Compound  Space group  Case  Functional  Remark  Result
amorphous SiO₂ with 4.1 Si-CH₃ groups/nm²  -  C atom (in a molecule with no bond to the surface; bonded to 2 H and 2 C; one of 2 alike) of intact adsorbed BuPO3H2, areal coverage of 0.69 per square nanometer  HSE06 ΔSCF on r2SCAN+rVV10 geometries  not checked against measurements; one small patch, and a learned potential made the glass  core-level C 1s binding-energy shift (relative to C bonded to 2 H and 2 C in gaseous BuPO3H2, 1.52 and 1.52 Å from its heavy neighbours) -0.89 eV
IGZO  R3m  Hf substitutional on Zn, modeled as ordered, 1 x 10^20 defects per cm^3 of charge +2, ignoring phonon scattering by free carriers, mean over all directions  PBEsol (partly with r2SCAN force constants) + T-matrix and Boltzmann transport  the same calculation in r2SCAN missed its lab check on dopants that give free carriers; the defect's scattering is probably a little low; the real, disordered material conducts heat much less well  κ_L (300 K, boundary MFP 20 nm) 4.67 W/m·K; κ_L (300 K, boundary MFP 100 nm) 7.67 W/m·K; κ_L (300 K, boundary MFP 1000 nm) 12.6 W/m·K
(2×1) phase of H-covered Si(001)  -  band of the rock of SiH2 bonded to two Si (mixed with the rock of GeH2 bonded to two Si; one mode per cell) at the reacting site before the step H* + H* → H2(g) (with one atom from each of two neighbouring top atoms that aren't dimerised (SiH-H and GeH-H); each site atom also has an outer H), A_cell = 2.4 nm²  PBEsol  less sure, as it couples to atoms that were held  harmonic vibrational frequency 380 cm-1
reaction Ru(chd)(CO)3* + O* → Ru(CO)3* + cyclo[CH(O)CH2CH2CHCHCH]* on Ru(0001) precovered with 7.5 O per nm²  -  1.59 nm² cell, chd: 1,3-cyclohexadiene  harmonic transition-state theory on r2SCAN+rVV10//rev-vdW-DF2  the same calculation in rev-vdW-DF2 missed its lab check on clean surfaces' barriers; the barrier may be too high, as the path starts above the reactants' lowest state; only an estimate, as no saddle converged; may be too fast, as any rise to the separated fragments isn't counted  log10(k_f/s⁻¹) at 200 °C, per site at unit coverages -23.9; log10(k_f/s⁻¹) at 300 °C, per site at unit coverages -17.0; log10(k_f/s⁻¹) at 400 °C, per site at unit coverages -12.1
monoclinic hafnium(IV) oxide  -  Mn substitutional on Hf, total spin moment of 4 μB in the -1 charge state and 5 μB in the -2 charge state  HISS  such barriers missed their lab check, and real ones can be far lower  classical activation energy for electron capture at charge -1, from the CC diagram 0.38 eV; Marcus barrier for electron capture in charge state -1 0.45 eV